First-principles data

formula	space group	case	functional	remark	result
lead nickel oxide Pb₃Ni₂O₅	#65	-	DFT-LDA	-	magnetic moment 0.00 μB/atom
WFe2Ni	P4/mmm	-0.8% biaxial strain in the (001) plane	PET-OMat-S (machine-learned potential)	-	volume 11.7 Å³/atom
C₈H₁₄O₄	#1	under 1 GPa pressure	PBEsol+D3	-	calculated smallest direct gap 5.014 eV
yttrium chromium aluminum oxide YCr₂AlO₆	#146	R3 ordering, 50% unlike pairs	HSE06 hybrid DFT	not the ground state	calculated band gap 4.45 eV
reidite (ZrSiO₄)	-	under 8 GPa pressure	HSE06 hybrid DFT	-	calculated smallest direct gap 6.264 eV; median energy of the optical transitions 11.97 eV
ordered Ba₁.₅Ca₀.₅GeO₄	#164	-	MACE-MPA-0 (machine-learned potential)	-	volume 16.7 Å³/atom
intermetallic MgZrGa₆	#12	ordered P4/mmm structure	GAM	-	density of states within about 0.4 eV of the Fermi level 0.395 states/eV per atom
VTeS	P2/m	spins alternating (001) planes	HISS	-	magnetic moment 0.00 μB/atom
LuTiNO₂	#74	-	DFT (PBEsol)	-	volume 11.1 Å³/atom
InAl₅As₄P₂	#156	under 2 GPa pressure	HSE06 hybrid DFT	-	calculated smallest direct gap 2.565 eV; median energy of the optical transitions 5.518 eV
Pd5ZnBi	P4/mmm	+3% biaxial strain in the (001) plane, other dimensions held	DFT (PBEsol)	-	calculated band gap 0.00 eV
Ga2Al5P4Bi3	R3m	-	PET-OMAD-S (machine-learned potential)	-	elastic constant C44 23.64 GPa; Poisson's ratio (Hill average) 0.317; longitudinal speed of sound in a polycrystal 4.323 km/s; transverse speed of sound in a polycrystal 2.239 km/s; elastic Debye temperature 256.4 K
calcium niobium sulfide CaNb₂S₆	#12	-	DFT (PBEsol)	-	hole mass (harmonic mean over directions) 0.547 m_e; shear modulus (Hill average) 16.25 GPa; Young's modulus (Hill average) 43.24 GPa; Poisson's ratio (Hill average) 0.331; longitudinal speed of sound in a polycrystal 4.436 km/s
lanthanum gold telluride LaAuTe₂	#7	-	MS2	-	calculated smallest direct gap 1.659 eV
ordered La₂Zn₀.₅Cd₀.₅As₄	#121	+0.5% [100] uniaxial strain	PET-OMat-S (machine-learned potential)	-	volume 25.0 Å³/atom
intermetallic Ti₆IrBi	#200	under 1.5 GPa pressure	MGGAC	-	density of states within about 0.2 eV of the Fermi level 0.947 states/eV per atom